Q: What does r²SCAN+rVV10 give for LaAu2GaO4 (C2/m) (on the lattice of LaAu2AlO4)?
A: The calculated min. direct gap is 1.491 eV.

Q: What does hybrid DFT (HSE06) give for RbLiGeF6 (P312, No. 149) ((11-20) in-plane biaxial strain of +3%, no out-of-plane cell relaxation)?
A: The calculated min. direct gap is 8.495 eV, the median energy of optical excitations is 18.31 eV, the energy relative to the unstrained structure is 3.831 meV per atom and the mean biaxial stress (tension positive) is 1.645 GPa.

Task: estimate the TASK result for Mg5Hg2Se7 (R3m, No. 160) (fixed Cd5Hg2Se7 cell).
Answer: calculated min. direct gap 1.384 eV

Q: What does HISS give for C8H10N2 (P21/c, No. 14) (4 GPa)?
A: The calculated min. direct gap is 7.838 eV and the directionally averaged hole effective mass (harmonic mean) is 1.237 m_e.